Q: What does r2SCAN on HSE06 geometries give for Fe on Si's site in Si2N2O in Cmc21 (charge +1, spin 3/2, about C1 symmetry, nucleus: Si with 1 O at 1.61 Å and 3 N at 1.71 to 1.75 Å, 3.04 Å from the atom with the most spin) (remark: the ground state is unsure; the isotropic part lacks core polarization)?
A: The isotropic ²⁹Si hyperfine coupling a is -6.62 MHz and the axial ²⁹Si hyperfine coupling b (A∥ = a + 2b) is -0.95 MHz.

Q: What does r2SCAN+rVV10 give for a free-standing (101) slab of polar orthorhombic (Pca21) HfO₂ with 8 cation layers (polar axis c, with 1 × (O²⁻ added on the positive face and O²⁻ taken off on the negative face) per 36 Å² cell) (remark: not checked against measurements)?
A: The mean bond length in cation layer 7 (counted from the polarization's positive face) is 2.112 Å and the mean bond length in cation layer 8 (counted from the polarization's positive face) is 2.032 Å.

Task: estimate the r2SCAN+rVV10 result for the reaction C4H11O3Si* + H* → Si(nBu)(OH)3 at a full inhibitor layer of butyltrihydroxysilane (bound by Si(nBu)(OH)3 + H* → SiC4H11O2* + H2O; 2.8 per nm²) on amorphous SiO₂ surface bearing 4.1 OH groups per nm² (1.45 nm² supercell) (remark: this method missed its lab check on layers' densities and losses; a higher saddle may lie on the way; one patch of a glass that a learned potential made; the saddle covers only part of the step; the slab has a lower form).
Answer: activation barrier 1.84 eV

Q: What does rev-vdW-DF2 give for Hf in place of one Al atom in the top plane of the Al-terminated θ-CuAl2(001) surface (remark: run without spin, though it may be magnetic)?
A: The height of Hf above the clean surface's top atoms is 0.02 Å, the displacement of Hf from the lattice site is 0.61 Å, the distance from Hf to the nearest Cu is 2.72 Å, the distance from Hf to the nearest Al is 2.81 Å, the Bader charge of Hf is 0.85 e and the largest displacement of a host atom is 0.92 Å.

Q: What does r²SCAN give for an O vacancy (charge +1; the missing O was bonded to 3 In and 1 Ga; nearest metals Ga at 2.1 Å, In at 2.1 Å, In at 2.3 Å, In at 2.5 Å and Ga at 3.3 Å) in amorphous In-Ga mixed oxide with a molar In-to-Ga ratio of 1:1 (remark: not checked against measurements; a learned potential made the glass; this form is never the stable one in HSE06)?
A: The standard deviation of the whole ESR pattern from In, Ga and H hyperfine splittings is 234.5 mT, the standard deviation of the whole ESR pattern from In, Ga and H hyperfine splittings (without the nucleus that adds most) is 46.1 mT and the participation ratio of the spin (as a share of a cell of about 180 atoms) is 0.058.

Q: What does r2SCAN + Landauer transport give for the (301) TB in NiSi (MnP structure) (remark: this method missed its lab check on pure metals' clean boundaries; may not be converged)?
A: The specific resistance is 1.21 fΩ m², the mean electron reflection probability is 44.1 % and the Landauer conductance per area is 0.3636 ×10¹⁵ S/m².

Q: What does PBE0-D3(BJ)/SMD//B3LYP-D4 give for the aqueous cleavage of the Al-O bond of AlF2(H2O)-OAl(OH)2(H2O) (a cluster model of Al2O3) by HF (3 further explicit waters, etchant at 1 mol/L, a path on which the metal first binds the new group) (remark: this method missed its lab check; the change with temperature is unreliable; the metal has fewer neighbors than in many solids, so may react far more easily than its film; the metal may hold too few waters; ωB97M-V's barriers on metals are below measured ones; forms with a further bridge, which can be much lower, were left out)?
A: The log10 of the Eyring rate per bond in s⁻¹ (80 °C, 1 mol/L of etchant) is 7.2.

Q: What does r2SCAN+rVV10 give for an isolated Co adatom on Ag(111) (remark: this method missed its lab check on metal adatoms)?
A: The adsorption energy from the free atom (negative if bound) is -2.605 eV.

Q: What does transition-state theory on HSE06-D3(BJ)//r2SCAN+rVV10 give for the reaction N-H* + HfCp(NMe2)3 → N-Hf(C5H5)(NMe2)2* + HNMe2 (HfCp(NMe2)3 = (cyclopentadienyl)tris(dimethylamido)hafnium) at a full inhibitor layer of benzotriazole (bound by benzotriazole + NH2* → C6H4N3* + NH3; 3.4 per nm²), less one molecule per cell, on amorphous Si3N4 with 4.3 NH2 and 4.3 NH per nm² (1.16 nm² cell, gas at 10 Pa) (remark: not checked against measurements; its edge-sharing tetrahedra may be unusually reactive; one patch of a glass that a learned potential made; the slab has a lower form; with estimated vibrations)?
A: The Arrhenius activation energy of the reaction from the adsorbed state (250 °C) is 1.68 eV, the log10 of the rate constant of the reaction from the adsorbed state in s⁻¹ (250 °C) is -7.2, the log10 of the reverse rate constant in s⁻¹ (250 °C) is 10.1 and the log10 of the reaction probability per collision (250 °C) is -17.7.

Task: estimate the PBE0-D3(BJ)//ωB97X-D3(BJ) result for the gas-phase dissociative ionization e⁻ + TaCl4(NHMe) → TaCl3(NHMe) + Cl⁺ + 2 e⁻ (remark: not checked against measurements).
Answer: thermochemical threshold energy at 0 K 16.81 eV

Q: What does rev-vdW-DF2//r2SCAN+rVV10 give for the reaction C3H9Si* + H2O → C3H10OSi + H* at a full inhibitor layer of (dimethylamino)trimethylsilane (bound by SiMe3(NMe2) + H* → SiC3H9* + C2H7N; 2.7 per nm²) on amorphous Al₂O₃ surface bearing 7.2 OH groups per nm² (1.11 nm² supercell) (remark: r2SCAN+rVV10 missed its lab check on layers' densities and losses; one patch of a glass that a learned potential made; the slab has a lower form)?
A: The reaction energy (from the separated reactants to the adsorbed products) is 0.18 eV, the reaction energy (from the separated reactants to the separated products) is 0.40 eV and the desorption energy of the gaseous product is 0.22 eV.

Q: What does rev-vdW-DF2 give for Ga_W in free-standing monolayer 2H-WSe₂ (remark: a lower bound, as the guest's own compounds aren't counted; not checked against measurements)?
A: The formation energy when neutral (W-rich, with Ga from solid Ga) is 3.71 eV and the formation energy when neutral (Se-rich, with Ga from solid Ga) is 2.23 eV.

Q: What does r2SCAN+rVV10 give for the reaction Mo(NMe2)4 → Mo(NMe2)3* + NMe2* (Mo(NMe2)4 = tetrakis(dimethylamido)molybdenum) at a full inhibitor layer of butanethiol (bound by BuSH → C4H9* + S* + ½ H2; 2.7 per nm²) on bare (110) face of tungsten (1.48 nm² supercell) (remark: an unconfirmed saddle; the inhibitors move aside, over an unknown barrier)?
A: The Bader charge of the reacting Mo atom at the transition state is 1.79 e and the Bader charge of the reacting N atom at the transition state is -1.17 e.

Q: What does ωB97M-V//ωB97X-D3(BJ) give for the gas-phase reaction SiFBr₂⁻ → SiBr₂⁻ + F (remark: not checked against measurements)?
A: The dissociation energy at 0 K is 6.24 eV.

Q: What does HISS give for V_O defect in the interface region of a-Al₂O₃ on a-InGaZn₄O₇ (1.3 Å from interface 2 in a-Al₂O₃, coordinated by 2 Al and 1 In, EF at the a-InGaZn₄O₇ VBM, chemical potential referenced to O₂ molecules) (remark: one site in one model; includes a wider rearrangement of the stack; a lower structure may be missing; not checked against measurements)?
A: The formation energy (charge +2) is -2.74 eV.

Task: estimate the LAK on r2SCAN geometries result for an O atom (neighbours In at 2.14 Å (which has 5 O), In at 2.18 Å (6 O), In at 2.29 Å (4 O), In at 2.34 Å (6 O); 2.76 Å from the defect) at an O vacancy (charge 0; the missing O was bonded to 3 In; nearest metals In at 1.7 Å, In at 2.0 Å, In at 2.1 Å, In at 3.7 Å and In at 3.7 Å) in amorphous In-Ga mixed oxide with a molar In-to-Ga ratio of 3:1 (remark: such values missed their lab check; a learned potential made the glass; the structure isn't a minimum in HSE06; it may ionize in a larger cell; the sign means little, as η is near 1).
Answer: quadrupole coupling C_Q of ¹⁷O -1.41 MHz and field-gradient asymmetry η 0.79

Task: estimate the r2SCAN+rVV10//rev-vdW-DF2 result for the reaction Ru(C2H5)Cp(CO)* → Ru(C2H5)(Cp)* + CO* on Ru(0001) (remark: this method puts whole depositions too far uphill).
Answer: reaction energy (each species adsorbed separately) -0.10 eV

Q: What does r²SCAN give for ZnO (P63mc) with In on 2.78% of the Zn sites (1.2×10²¹ cm⁻³) (periodic array of neutral dopants, at the undoped r2SCAN lattice, no spin-orbit coupling) (remark: not checked against measurements)?
A: The Fermi level above the conduction band edge (undoped host with as many electrons in jellium) is 1.222 eV.

Task: estimate the r2SCAN on HSE06 geometries result for C on Si's site next to a vacancy of Si in 4H-SiC in P63mc (4H polytype, charge -1, spin 3/2, on the hexagonal site of Si and the quasi-cubic site of Si, about Cs symmetry, nucleus: Si with 4 C at 1.82 to 1.90 Å, 3.79 Å from the atom with the most spin, mean of 2 alike) (remark: the isotropic part lacks core polarization).
Answer: isotropic ²⁹Si hyperfine coupling a 9.68 MHz and axial ²⁹Si hyperfine coupling b (A∥ = a + 2b) -0.20 MHz

Q: What does r2SCAN+rVV10 give for the etch step (*O)2(*SiH)SiH + HCl(g) → (*O)(*SiH)SiHCl + *OH (HCl breaking the Si-O back bond; O inserted in two of its back bonds) on Si(100)-2×1 with the dangling bond of every dimer atom saturated by one H (1.18 nm² surface cell) (remark: its k-points omit Γ, so the gap may be too wide)?
A: The highest occupied level of the slab (before the step, relative to vacuum) is -5.26 eV and the lowest unoccupied level of the slab (before the step, relative to vacuum) is -3.48 eV.

Q: What does r²SCAN give for Hf₀.₅Zr₀.₅O₂ (Pca2₁) doped with Ce at 6.25% of the cation sublattice ((111)-oriented film, ε = +3% (biaxial), one Hf₁₅Zr₁₅Ce₂O₆₄ special quasirandom structure, monodomain, x1 along the long cell axis, x3 along P referenced to fluorite) (remark: not checked against measurements)?
A: The elastic constant C44 is 73 GPa, the elastic constant C55 is 16 GPa and the elastic constant C66 is 78 GPa.

Q: What does transition-state theory on HSE06-D3(BJ)//r2SCAN+rVV10 give for the reaction SiH2Cl2(g) → SiHCl2* + H* (dissociative adsorption) at the two atoms of one dimer (bare Ge and bare Ge) on clean Ge(001)-2×1 at an in-plane strain of +1.5% (2.64 nm² surface cell) (remark: r2SCAN+rVV10 missed its lab check on barriers)?
A: The log10 of the rate of crossing the barrier in s⁻¹ (from the gas at 1 Torr, per free site, 300 °C) is 1.1, the log10 of the rate of crossing the barrier in s⁻¹ (from the gas at 1 Torr, per free site, 400 °C) is 1.1, the log10 of the rate of crossing the barrier in s⁻¹ (from the gas at 1 Torr, per free site, 500 °C) is 1.1, the log10 of the rate constant of crossing the barrier in s⁻¹ (from the adsorbed state, 300 °C) is 7.1, the log10 of the rate constant of crossing the barrier in s⁻¹ (from the adsorbed state, 400 °C) is 7.8 and the log10 of the rate constant of crossing the barrier in s⁻¹ (from the adsorbed state, 500 °C) is 8.3.

Q: What does r2SCAN on r2SCAN+rVV10 geometries give for Mn in place of Ti at the 180° domain wall on (100) in tetragonal BaTiO3 (with a and b clamped to SrTiO3, charge 0, defect at (0.5, 0.5, 0.5) of the non-polar parent's cell, one defect per 65 Å² of wall, wall moving held flat) (remark: not checked against measurements)?
A: The barrier for the wall to step through the defect (easier direction) is 0.330 eV, the barrier for the wall to step through the defect (harder direction) is 0.330 eV, the highest overall climb for the wall to pass the defect (easier direction) is 0.330 eV, the highest overall climb for the wall to pass the defect (harder direction) is 0.330 eV and the barrier for the same area of wall without the defect is 0.312 eV.

Task: estimate the r2SCAN+rVV10 result for a top Zr atom (originally bonded to 6 F) carrying 1 H (the surface has 1 F fewer) on beta-ZrF₄ (100) (1.54 nm² surface cell).
Answer: Bader charge of the Zr atom 2.82 e, outward displacement of the Zr atom -0.07 Å, length of the Zr atom's shortest bond to the surface 2.01 Å and number of the Zr atom's remaining bonds to the surface 4